DFT results

[r²SCAN ΔSCF] amorphous In-Ga-Zn oxide (In:Ga:Zn = 1:3:6), Zn atom (with a share of the trapped electrons; neighbours O at 1.97, 2.09 and 2.21 Å; nearest metal Ga at 2.55 Å; 1.3 Å from the defect) at an O vacancy with one H 2.5 Å away (charge -1; as H on metal; the missing O was bonded to 1 Ga and 2 Zn; the metals nearest to the vacant site are Zn at 1.3 Å, Ga at 1.7 Å, Ga at 2.8 Å, Zn at 2.9 Å and Zn at 3.4 Å) (remark: not checked against measurements; a learned potential made the glass; metals trap two of the electrons, and in HSE06 such forms are almost never as stable as charge +1; without the cell's charged background, about 0.2 eV higher per unit of positive charge): core-electron binding energy shift ΔCEBE of Zn 2p from the Zn mean in the defect-free film = 0.04 eV
[GGA-PBEsol] antipolar orthorhombic (Pbca) ZrO2 with Mg on 3.12% of the cation sites and W on 3.12% of the cation sites, stress-free, one quasi-random Zr30MgWO64 cell (remark: not checked against measurements): smallest pseudocubic lattice constant = 5.014 Å, intermediate pseudocubic lattice constant = 5.066 Å, length of the longest pseudocubic cell edge = 5.237 Å
[r²SCAN on r²SCAN+rVV10 geometries] a-Hf2Si2O5N2, one triplet O2 molecule, at one cell's bottleneck, in a ring of 6 Si, 4 N and 2 O atoms, centred 2.14 Å from the nearest atom of the undisturbed glass, closest contact O to O 2.30 Å (remark: not checked against measurements; a learned potential made the glass; the search can miss sites where the gas takes an electron or reacts; for the intact gas, which may also react with the glass): E_TS − E_gas for permeation (TS: highest point of the easiest path through the glass, gas: free-gas reference state) = 2.11 eV, migration energy E_m (deepest site to the peak of the lowest-barrier path across the glass) = 1.79 eV
[LAK on r²SCAN geometries] amorphous Ga-Zn oxide (Ga:Zn = 2:1), O atom (bonded to 2 Ga and 1 Zn; to 2 Ga and 2 Zn without the defect; 2.56 Å from the defect) at an O vacancy (charge 0; the missing O was bonded to 3 Ga; nearest metals Ga at 1.4 Å, Ga at 1.5 Å, Ga at 2.8 Å, Ga at 3.4 Å and Ga at 3.6 Å) (remark: such values missed their lab check; a learned potential made the glass; includes a lasting rearrangement of the glass): C_Q (e²qQ/h) of ¹⁷O = 3.24 MHz